| Crystal | Space group | System | Method | Remark | net spin magnetization integrated over the cell [μ_B] | Maximum local spin moment [μ_B] |
|---|---|---|---|---|---|---|
| tetragonal Ga6AlAs5Sb2 | I-4m2, tetragonal | neutral vacancy on the arsenic sublattice (V_As) (site 3 of 3), supercell of 28 atoms | r2SCAN meta-GGA | doubtful: the moment doesn't fit the electron count, so bands are partly filled on this k-mesh | 0.500 | 0.061 |
| La2GeS5 | Pbam | neutral Ge vacancy, 32-atom cell | rVV10 | - | 0.059 | 0.011 |